Calculated properties

We ran GGA-PBEsol on Al_Zn (3-fold site) in MgZn2WO6 (R3) (1 of 8 replaced) and found that its total magnetic moment per cell is 0.991 μB and its max. atomic spin moment ms is 0.142 μB.

When neutral V_Zn (site 3 of 6) in CdZn3S3Te (P3m1) (48-atom host supercell) is calculated with r²SCAN (remark: doubtful), the total magnetic moment per cell is 0.126 μB and the max. atomic spin moment ms is 0.039 μB.

When neutral V_La in LaCuO3 (P2_1/c) (40-atom host supercell) is calculated with PBEsol+D3, the total magnetic moment per cell is 2.999 μB and the max. atomic spin moment ms is 0.516 μB.

When Fe_Si (site 1 of 2) in Y2Si2O7 (P2_1/m) (1 of 8 replaced) is calculated with r²SCAN, the total magnetic moment per cell is 4 μB and the max. atomic spin moment ms is 2.958 μB.

We ran r²SCAN on Mn_Zn in Cu2ZnSnS4 (I-4) (1 of 4 replaced) and found that its total magnetic moment per cell is 5 μB and its max. atomic spin moment ms is 4.271 μB.

We ran r²SCAN+D3(BJ) on O substituting for F in SrCuF4 (I4/mcm) (1 in 16) and found that its total magnetic moment per cell is 5 μB and its max. atomic spin moment ms is 1.000 μB.

When Ag_Zr in polar orthorhombic ZrO2 (1 of 8 replaced) is calculated with r²SCAN, the total magnetic moment per cell is 1 μB and the max. atomic spin moment ms is 0.432 μB.

We ran r²SCAN on Ge_Al (next to 3 P and 1 Sb) in Al5PAsSb3 (R3m) (1 of 20 replaced) (remark: doubtful: the moment doesn't fit the electron count, so bands are partly filled on this k-mesh) and found that its total magnetic moment per cell is 0.556 μB and its max. atomic spin moment ms is 0.091 μB.

We ran GGA-PBEsol on Pb_Sc in delafossite ScCuO2 (R-3m) (1 of 13 replaced) and found that its total magnetic moment per cell is 0.999 μB and its max. atomic spin moment ms is 0.122 μB.

When Ba_Rb (site 3 of 3) in Rb3KZn2Ge2 (Pm) (1 of 12 replaced) is calculated with AM05 (remark: doubtful), the total magnetic moment per cell is 0.084 μB and the max. atomic spin moment ms is 0.003 μB.

We ran GGA-PBEsol on neutral V_Ga (site 2 of 3) in Ga3Al3PAs5 (P1) (24-atom host supercell) (remark: doubtful) and found that its total magnetic moment per cell is 0.217 μB and its max. atomic spin moment ms is 0.056 μB.

When Nb_La in double perovskite MgLa2GeO6 (1 of 8 replaced) is calculated with WC, the total magnetic moment per cell is 2 μB and the max. atomic spin moment ms is 1.499 μB.

When C_N (site 1 of 4) in Sn3Ge2SiN8 (R3m) (1 of 32 replaced) is calculated with GGA-PBEsol, the total magnetic moment per cell is 1 μB and the max. atomic spin moment ms is 0.255 μB.

When Ta substituting for In in zinc-blende InP (F-43m) (1 in 16) is calculated with GGA-PBEsol, the total magnetic moment per cell is 1.926 μB and the max. atomic spin moment ms is 0.894 μB.

When O_H in Cs2LiMnH6 (P-3m1) (8.33% O doping) is calculated with GGA-PBEsol, the total magnetic moment per cell is 5 μB and the max. atomic spin moment ms is 2.499 μB.

We ran GGA-PBEsol on vanadium on the titanium site in Sc2MnTiO6 (R3) (1 of 4 replaced) and found that its total magnetic moment per cell is 21 μB and its max. atomic spin moment ms is 4.009 μB.

We ran MS-B86bl on a neutral O interstitial in ZnMnAsO (P4/nmm) (32-atom cell) (remark: doubtful) and found that its total magnetic moment per cell is 1.181 μB.

When Ba_K (12-fold site) in K3ScV2O8 (P-3m1) (11.1% Ba doping) is calculated with optB86b-vdW+U, the total magnetic moment per cell is 0.999 μB and the max. atomic spin moment ms is 0.164 μB.

When In_Ni in Ca2NiN2 (I4/mmm) (1 of 6 replaced) is calculated with r²SCAN (remark: doubtful: the moment doesn't fit the electron count, so bands are partly filled on this k-mesh), the total magnetic moment per cell is 1.498 μB and the max. atomic spin moment ms is 1.131 μB.

When Te_Cl (site 1 of 2) in KNa2YCl6 (R3) (1 of 18 replaced) is calculated with GGA-PBEsol, the total magnetic moment per cell is 1 μB and the max. atomic spin moment ms is 0.612 μB.

When Sn_Bi in NaMnBi (P4/nmm) (1 of 8 replaced) is calculated with MS-B86bl (remark: doubtful), the total magnetic moment per cell is 0.078 μB and the max. atomic spin moment ms is 3.988 μB.

We ran mBEEF on Au_Fe in MnFe2Al (I4/mmm) (1 of 16 replaced) (remark: doubtful: the moment doesn't fit the electron count, so bands are partly filled on this k-mesh) and found that its total magnetic moment per cell is 1.311 μB and its max. atomic spin moment ms is 2.806 μB.

When C_N (site 4 of 7) in Al2B5N7 (R3m) (3.57% C doping) is calculated with GGA-PBEsol (remark: doubtful), the total magnetic moment per cell is 0.195 μB and the max. atomic spin moment ms is 0.025 μB.

We ran GGA-PBEsol on Ti_Gd in A-type Gd2O3 (1 of 12 replaced) and found that its total magnetic moment per cell is 76 μB and its max. atomic spin moment ms is 6.751 μB.